Calculated properties

r2SCAN meta-GGA predicts that Sr₄Zr₂GeSiO₁₂ (space group R-3, rhombohedral) has a net magnetic moment μ of 0.00 μB/atom.

r²SCAN+rVV10 gives NaTlF4 (space group I41/amd) a crystallographic density D_x of 6.63 g/cc and an E_coh per atom of 3.59 eV/atom.

r²SCAN+rVV10 predicts that CsAg₂Zn₂AsTe₂ (space group P-4m2, tetragonal) has a net magnetic moment μ of 0.00 μB/atom.

r2SCAN meta-GGA gives the Hf₆Pd₁₆Si₇(100) surface (space group Fm-3m, cubic) an E_surf of 1.87 J m-2.

r²SCAN+rVV10 predicts that Ni4Ir2Pt4Cu18Ga4C (space group P2/m) (no spin) has a crystallographic density D_x of 11.76 g/cc, an E_coh per atom of 4.76 eV/atom and an electronic DOS g(E_F) of 0.29 per eV per atom.

r2SCAN meta-GGA predicts that the Zr₂Mn₂FeAl(021) surface (space group Cmcm, orthorhombic) has an E_surf of 2.06 J m-2.

HSE06+D3 predicts that MgAl₂Se₂S₂ (space group R-3m, rhombohedral) has a computed smallest valence-to-conduction band separation at the same k-point of 3.51 eV, a computed band gap in the presence of spin-orbit coupling of 3.23 eV, a crystallographic density D_x of 3.32 g/cc and a decomposition energy (negative if stable) of 26 meV per atom.

r²SCAN+rVV10 gives LiGa₄As₃Se₂ (space group I-4m2, tetragonal) a bulk modulus of 58 GPa.